Computed values

Task: estimate the HSE06+D3(BJ) result for silicon monosulfide in #36 (uniaxially strained by +2.25% along [100], zero transverse strain).
Answer: energy relative to the unstrained cell 6.142 meV/atom and uniaxial stress, positive in tension 4.005 GPa

Q: What does HSE06+D3(BJ) give for Hg$_{4}$Se$_{3}$S in #8?
A: The median energy of the optical transitions is 5.082 eV.